First-principles data

cleavage of adsorbed Al(C2H5)2F into adsorbed Al(C2H5)2 and F on RuAl(110) was studied in non-spin-polarized r2SCAN+rVV10//rev-vdW-DF2 in VASP (remark: the same calculation in rev-vdW-DF2 missed its lab check; these minima needn't be the lowest), where its forward energy barrier measured from the nearest reactant-side minimum along the reaction path equals 0.439 eV and its reverse activation barrier from the local minimum immediately after the transition state equals 0.033 eV.